We ran HSE06 (our DFT code, on a learned potential's structure, coarse mesh) on a Σ9(114) grain boundary in W, second form, with Cl for its roomy atom and found that its segregation energy per defect is -2.66 eV. We ran r2SCAN meta-GGA on a (20-23) grain boundary of ruthenium whose interstitial holes 1 and 3 are both filled by O and found that its segregation energy per defect is -1.66 eV and its excess volume is 0.844 Å. We ran r2SCAN meta-GGA on a Σ13(510) grain boundary in Mo with its roomy atom taken out and its tight atom taken out and found that its segregation energy per defect is -3.00 eV, its boundary energy is 1.999 J/m², its excess volume is 0.226 Å and its specific resistance is 0.584 fΩ m². When the Ru (11-23) grain boundary with substitutional S at the tight site is calculated with r2SCAN meta-GGA, the segregation energy per defect is -2.57 eV, the boundary energy is 0.38 J/m², the excess volume is 0.661 Å and the specific resistance is 0.97 fΩ m². We ran HSE06 (our DFT code, on a learned potential's structure, coarse mesh) on a Σ11(332) Rh GB with C inserted interstitially at position 1 and found that its segregation energy per defect is -0.0900 eV. When a Σ7(123) grain boundary in Cu with C in hole 2 is calculated with PET-MAD (a learned potential, grain ang: 18, relaxed ang: 12), the segregation energy per defect is -0.66 eV, the boundary energy is 0.48 J/m² and the excess volume is 0.363 Å. When model 2 of the (10-15) boundary between Ru grains with the most tightly packed atom removed is calculated with r2SCAN (VASP, on a learned potential's structure, cutoff ev: 450, mesh ang: 32, semicore: True), the segregation energy per defect is -1.52 eV and the boundary energy is 2.537 J/m². When a Σ = 11 (332) CSL boundary in tungsten with O inserted in void 3 and H in place of the loosely packed W atom is calculated with r2SCAN meta-GGA, the segregation energy per defect is -1.57 eV, the boundary energy is 0.42 J/m², the excess volume is 1.12 Å and the specific resistance is 2.091 fΩ m². When the S-doped Mo Σ5(310) grain boundary (substitution at the loose site) is calculated with r2SCAN meta-GGA, the segregation energy per defect is -2.44 eV, the boundary energy is -0.65 J/m², the excess volume is 1.07 Å and the specific resistance is 1.244 fΩ m². We ran LDA (VASP, on a learned potential's structure, mesh ang: 32) on the C-decorated (10-11) grain boundary of Ru (interstitial site no. 2) and found that its segregation energy per defect is -0.74 eV and its boundary energy is -0.27 J/m². We ran PET-MAD (a learned potential) on a Σ13(510) grain boundary in Mo with C in hole 1 and found that its segregation energy per defect is -2.19 eV, its boundary energy is 0.3 J/m² and its excess volume is 0.277 Å. When the H-decorated Σ3(111) GB in W (interstitial position 1) is calculated with r2SCAN (our DFT code, on a learned potential's structure, grain ang: 16, mesh ang: 32, relaxed ang: 11), the segregation energy per defect is -1.12 eV and the boundary energy is 1.54 J/m². We ran PET-MAD (a learned potential) on a Σ17(223) grain boundary in Cu with S for its roomy atom and found that its segregation energy per defect is 0.0600 eV and its excess volume is 0.778 Å.